DFT results

ZnSrSi [No. 194] was studied in DFT-r2SCAN, where its unit-cell edge length a equals 4.272 Å and its cell length c equals 9.043 Å. When ZnSrSi (P63/mmc) is measured, a = 4.3, c = 9.02 Å (Ni2In type, X-ray diffraction). Within DFT-r2SCAN, a Liᵢ center in CuAu-type In₀.₅Ga₀.₅As (ordered alloy, lowest-energy configuration along the migration path) (remark: a rival form or path lies close; not checked against measurements) is found to have a lowest principal value of the elastic dipole tensor for q = +1, EF = E_VBM (positive = expansive) of 2.8 eV, a middle principal elastic dipole moment at charge +1, Fermi level at VBM (sign convention: positive expands the crystal) of 4.8 eV and a P1 in the +1 charge state for EF = Ev (elastic dipole principal values ordered P1 ≥ P2 ≥ P3, positive for dilatation of the crystal) of 4.8 eV. Within r2SCAN+rVV10, the reaction Si3H8(g) + H* → SiH3* + Si2H6(g) (exchange with a surface group; the molecule's Si atom gives one of its own H atoms to the leaving group, and takes the surface's) at a surface Si atom on H-terminated Si(001)-(2×1) under +1.5% in-plane strain (surface supercell of 2.44 nm²) is found to have a zero-point energy correction to the adsorption energy before reaction of 0.04 eV and a zero-point energy correction to the reaction energy from the separated reactants to the separated products of 0.00 eV. An O_Ge center in diamond-cubic Ge [No. 227] (defect charge -2, off-center O resembling an interstitial next to a vacancy, scattering by free carriers excluded, 1e20 defects per cm³) was studied in PBEsol (partly with r2SCAN force constants) + T-matrix and Boltzmann transport (remark: the same calculation in r2SCAN missed its lab check on dopants that give free carriers; rough, as its electronic state depends on the k-points; the host's gap nearly or wholly closes in this functional; rough, as it relaxed to another structure than r2SCAN's; that move may be an artifact of one k-point; rough, as its distortion may be an artifact of one k-point), where its average phonon-defect scattering rate at 0.5 THz equals 0.76 ns⁻¹, its average phonon-defect scattering rate at 1 THz equals 100 ns⁻¹, its average phonon-defect scattering rate at 1.5 THz equals 67 ns⁻¹, its average phonon-defect scattering rate at 2 THz equals 110 ns⁻¹, its average phonon-defect scattering rate at 3 THz equals 91 ns⁻¹ and its average phonon-defect scattering rate at 4 THz equals 52 ns⁻¹. Within RPBE//r2SCAN+rVV10, the reaction HCl(g) → Cl(surface) + 1/2 H2(g) on Ir(111), with a quarter layer of O in fcc hollows (2×2), after adsorbing 11.8 Cl per nm² (1.02 nm² cell) (remark: r2SCAN+rVV10 missed its lab check; a rebuilt layer, which a real surface needn't reach; r2SCAN+rVV10's magnetism here may be an artefact) is found to have an integral reaction energy at this coverage, averaged from zero coverage of 0.39 eV. Within transition-state theory on optB88-vdW//r2SCAN+rVV10, bis(cyclopentadienyl)nickel adsorbed on bare (0001) face of ruthenium (supercell area of 1.01 nm²) (remark: not checked against measurements; crowded by its periodic images; the adsorbed molecule has a nearly broken bond) is found to have an Arrhenius E_des for intact molecular desorption at 250 °C of 3.62 eV, a log10 k_des (k_des in s⁻¹) for desorption of the intact molecule at 150 °C of -24.5, a log10 k_des (k_des in s⁻¹) for desorption of the intact molecule at 250 °C of -16.2, a log10 k_des (k_des in s⁻¹) for desorption of the intact molecule at 350 °C of -10.6 and a log10 k_des (k_des in s⁻¹) for desorption of the intact molecule at 450 °C of -6.6. the 8-formula-unit BaTiO₃ perovskite supercell with 7 Sn substituted for Ti (one quasi-random cell, stress-free, space group Pm-3m) was studied in HSE06 on r2SCAN+rVV10 geometries (remark: not checked against measurements), where its calculated energy gap equals 3.32 eV. Within scalar-relativistic r2SCAN, a single gas-phase pair of neutral Zn and Ba atoms (lowest-energy state found, with respect to the isolated atoms) (remark: not checked against measurements) is found to have a V(r = 1.3 Å) of 50.65 eV, a V(r = 1.4 Å) of 34.66 eV, a V(r = 1.5 Å) of 23.92 eV, a V(r = 1.6 Å) of 16.65 eV, a V(r = 1.8 Å) of 8.283 eV and a V(r = 2 Å) of 4.229 eV. One CO2 molecule in hydrogenated amorphous carbon (a-C:H, 36 at.% H, C₉₆H₅₄ cell) (bottleneck of one supercell, 21-atom C ring, centered 1.52 Å from the nearest atom of the pristine host, shortest guest–host distance 1.83 Å for O···H) was studied in rev-vdW-DF2 on r2SCAN+rVV10 geometries (remark: not checked against measurements; the glass is a bond-switching model; for the intact gas, which may also react with the glass), where its Ea for permeation (highest transition state on the easiest route through the glass vs. the free gas) equals 2.16 eV and its diffusion activation energy ED (maximum along the most favourable pathway through the glass, measured from the most stable site) equals 1.96 eV. polar orthorhombic (Pca21) Hf0.5Zr0.5O2 with Mg on 3.12% of the cation sites and compensating vacancies on 1.56% of the O sites ((001) film at -1% biaxial strain, one quasi-random Zr16Hf15MgO63 cell, uniform polarization reversal through the tetragonal structure) was studied in HSE06 on r2SCAN+rVV10 geometries (remark: not checked against measurements), where its energy barrier to polarisation reversal, ΔEb equals 48.1 meV per formula unit. Within HSE06 on r2SCAN+rVV10 geometries, polar o-Hf₀.₅Zr₀.₅O₂ co-doped on the cation sublattice with Sc (3.12%) and Ta (3.12%) (no applied stress, Hf₁₅Zr₁₅ScTaO₆₄ quasirandom supercell (one configuration), homogeneous reversal via polar-spacer layer interchange) (remark: not checked against measurements; may be too low, as this method's own top may lie elsewhere; another path to the same state is lower) is found to have an energy barrier to polarisation reversal, ΔEb of 43.5 meV per formula unit. Tricarbonyl(2,3-dimethylbutadiene)ruthenium adsorbed on a full inhibitor layer of pyridine (bound by pyridine → C5H4N* + ½ H2; 4.5 per nm²) on bare TiN(100) (1.78 nm² cell, gas at 10 Pa) was studied in transition-state theory on rev-vdW-DF2//r2SCAN+rVV10 (remark: not checked against measurements; its electronic state is in doubt; with estimated vibrations), where its log10 θeq of the intact molecule at 250 °C, neglecting reactions equals -11.2. Within r2SCAN with semicore states, an O atom (bonded to 3 In and 1 Zn at 2.07 to 2.36 Å) in amorphous InGaZnO_x (In/Ga/Zn molar ratio 3/1/2) (quenched sample no. 5, free of defects) (remark: such values missed their lab check; a learned potential made the glass) is found to have a ¹⁷O quadrupolar coupling constant C_Q of -3.06 MHz. Within r2SCAN with HSE06 band edges, a Siᵢ center in ordered In₀.₁₂₅Al₀.₈₇₅N [No. 8] (ordered alloy, μ(Si) = -2.71 eV vs. the pure element) (remark: a lower state may be missing; not converged with the cell's size; an unsure finite-size correction; not checked against measurements) is found to have a formation energy at the VBM for charge state +3 of 1.94 eV and a formation energy at the VBM for charge state +2 of 3.94 eV. Within DFT-PBEsol, the β-Ga₂O₃ twin boundary with twin plane (311) (remark: not checked against measurements; a lower structure may exist; the cut leaves faces that lie above the crystal's plain ones) is found to have a work of separation into two free surfaces of 1.68 J/m2. Within scalar-relativistic MP2, a single gas-phase pair of neutral Mn and Pd atoms (vs. Ecm, classical scattering on the repulsive part of V(r), lowest state found) (remark: not checked against measurements; less sure, as one determinant describes the pair poorly; far from CCSD(T), as second order isn't enough) is found to have a MTCS at 100 eV of 3.80 Å², a MTCS at 300 eV of 2.43 Å², a MTCS at 1000 eV of 1.38 Å² and a MTCS at 3000 eV of 0.736 Å².